Formula & Space group & System & Method & Remark & Result \\
\hline
CO adsorbed on Si-terminated NiSi2(111) precovered with 15.6 Si per nm² & - & 1.15 nm² cell & RPBE//rev-vdW-DF2 & the same calculation in rev-vdW-DF2 missed its lab check on clean surfaces & adsorbate binding energy (negative = attractive) 0.10 eV \\
a Ge dangling bond (backed by two Si and one Ge) near the interface of SiO2 on relaxed Si0.75Ge0.25(001) & - & 1.4 Å into the Si0.75Ge0.25 from interface 1, total charge 0, reaction: Ge• + H2O → Ge-OH + H & r2SCAN + harmonic transition-state theory & one path at one site in one model; the released atom ends up bonded, not free; more than one step, with one saddle converged; the products have a lower arrangement; only H's modes are counted; no tunnelling; not checked against measurements & ratio of reverse rate constants for H and D, k_r(H)/k_r(D), at 125 °C 2.4; ratio of reverse rate constants for H and D, k_r(H)/k_r(D), at 400 °C 1.8 \\
N substituting for O, with H added, near the a-Al₂O₃/a-InGaZnO₄ interface & - & 2.7 Å into the amorphous Al2O3 from interface 1 & r²SCAN & one site in one model; includes a wider rearrangement of the stack; an unsure charge correction; the passivant doesn't stay bonded at the defect; its depth differs with its charge; not checked against measurements & H dissociation energy to interstitial H 5.2 Å into a-Al₂O₃, E_F at the VBM of a-InGaZnO₄ -0.07 eV \\
HfZrO₄ & Pc & W-on-Hf substitution, polar orthorhombic phase, Hf and Zr in alternate (001) planes, charge -1, spin 3/2, about C1 symmetry, nucleus: Zr with 7 O at 2.05 to 2.24 Å, 3.41 Å from the atom with the most spin & HSE06 & hardly checked against measurements for such a metal; the isotropic part lacks core polarization & Zr-91 spin-dipolar hyperfine constant A_dip (A∥ = A_iso + 2A_dip) 0.27 MHz \\
Y diffusion along the coincidence-site-lattice interface between Rh(111) and Al-terminated α-Al₂O₃(0001) & - & matched at 3:1 surface cells, rotated by 30°, Al2O3 strained by -2.2% and -2.2% & r²SCAN & this method missed its lab check; an idealized interface; the cell's two interfaces act on each other across the thin layer & activation energy for diffusion along [1̄01] (including any defect formation energy) 2.27 eV; activation energy for diffusion along [12̄1] (including any defect formation energy) 2.27 eV; activation energy difference relative to bulk diffusion, along the easiest direction -0.86 eV; segregation-corrected activation energy difference, Q_gb + E_seg − Q_bulk (easiest direction) -2.95 eV \\
Tl atom inserted into amorphous Al₂O₃ & - & charge +2, Fermi level at mid-gap, mean over cells' lowest sites & r2SCAN+rVV10 on r2SCAN geometries & not checked against measurements; a learned potential made the glass; charge or spin leaves the guest in some cells; the glass settled further in some cells & solution energy relative to bulk Tl 2.76 eV; solution energy (atomic Tl reference) 0.41 eV \\
Ti(N(CH3)2)3Cp adsorbed on Si-terminated C54-TiSi2(111) precovered with 17.6 Ti per nm² & - & 1.82 nm² cell & rev-vdW-DF2 & this method missed its lab check on clean surfaces; it binds differently on the clean surface & adsorption energy difference from the bare surface (positive if weaker) -2.38 eV \\
Be-doped layered hexagonal ZnO (25% of cation sites, layers held flat) & - & clamped to the wurtzite phase's (0001) plane at 0% biaxial strain, one quasi-random Zn36Be12O48 cell & r²SCAN & not checked against measurements & a lattice parameter 3.097 Å; c-axis lattice constant 5.076 Å \\
β-Si₃N₄(0001) with OH and NH coverages of 6.0 and 6.0 nm⁻² & - & band of the O-H stretch of hydrogen-bonded OH bonded to Si (the lower in wavenumber of 2 such; one mode per cell) at the reacting site after the step O-H* + Hf(NMe2)4 → O-Hf(NMe2)3* + HNMe2, 1.5 nm² cell & r2SCAN+rVV10 & the product may have lower forms & mean internuclear distance r of the bonds taking part in the stretch 0.978 Å; bond-projected interatomic force constant in Cartesian coordinates 40.9 eV/Å²; hydrogen-bonding distance r(H···N) 1.91 Å \\
polar o-phase (Pca21) Hf₀.₅Zr₀.₅O₂ (001) film with 6 layers of metal ions and vacuum on both sides & - & polar axis c, Hf and Zr in alternate planes, 1×2 cell, with 2 × (OH⁻ added on the positive face and H⁺ added on the negative face), doped with 1 Ba for Hf and 1 O vacancy per 53 Å² cell, dopants in the outermost cation layer at the polarization's negative face & r2SCAN on r2SCAN+rVV10 geometries & not checked against measurements; sensitive to the arrangement of H & doping-induced change in the vacuum level difference (positive polar surface minus negative polar surface) -0.53 eV \\
In_1 on Ni(100) & - & - & transition-state theory on RPBE & the same calculation in r2SCAN+rVV10 missed its lab check on barriers & per-path rate constant for hopping in the lowest-barrier direction at 25 °C 4.6e+08 s⁻¹; per-path rate constant for hopping in the lowest-barrier direction at 100 °C 2.4e+09 s⁻¹; per-path rate constant for hopping in the lowest-barrier direction at 250 °C 1.6e+10 s⁻¹; per-path rate constant for hopping in the lowest-barrier direction at 400 °C 4.7e+10 s⁻¹ \\
zinc-blende GaAs & F-43m & S on As's site next to interstitial H, net spin 0 μB at charge +2 and 1 μB at charge +1, in a metastable form at charge +2 & DD-r2SCAN & one charge is never the lowest (negative U); the pair isn't bound at some charges; such values missed their lab check & FWHM at 0 K of the luminescence from electron capture by a centre of charge +2 0.17 eV \\
oxygen interstitial defect in amorphous In-Ga-Zn oxide of metal composition In:Ga:Zn = 1:3:2 & - & mean over sites & HSE06 + transition-state theory with r2SCAN prefactors & a learned potential made the glass; not checked against measurements; it may sooner change its charge at some sites; a lower hop is often missed & log10 of the lowest-barrier hop rate per second, charge -2, spare oxide ion moving on, at 100 °C 0.2; log10 of the lowest-barrier hop rate per second, charge -2, spare oxide ion moving on, at 250 °C 3.9; log10 of the lowest-barrier hop rate per second, charge -2, spare oxide ion moving on, at 400 °C 5.9 \\
a shorted capacitor of wurtzite Ga0.67Sc0.33N (0001) between Si-ended CoSi2(111) electrodes & - & 8 cation planes thick, ordered alloy with zigzag chains of the rarer cation, fluorite-type CoSi2 strained to fit the film, abrupt single-domain model & r2SCAN+rVV10 & the same calculation in HSE06 missed its lab check & Φ_n (P pointing away from the interface) 0.86 eV; electron barrier Φ_e at the interface with positive bound polarization charge 1.53 eV; hole injection barrier at the electrode from which the polarization points away 2.63 eV; hole Schottky barrier height with polarization pointing toward the interface 1.96 eV \\
α-cristobalite SiO₂(101) surface with 4.9 single silanol groups per nm² & - & band of the Si-O stretch of OH bonded to Ru and Si (one mode per cell) at the reacting site before the step O-Ru(EtCp)* + N2H4 → O-Ru(NHNH2)* + EtCpH (earlier: Ru(EtCp)(dmpd) binds at O-H and loses dmpd as Hdmpd; dmpd = 2,4-dimethylpentadienyl), 1.6 nm² cell & rev-vdW-DF2 & such values missed their lab check in r2SCAN+rVV10 & wave number (harmonic) 830 cm^-1 \\
4-layer GaS with AbbA BccB CaaC AccA stacking & - & sites lettered from the bottom, anions in capitals & r2SCAN+rVV10 & not checked against measurements & computed bandgap 2.08 eV \\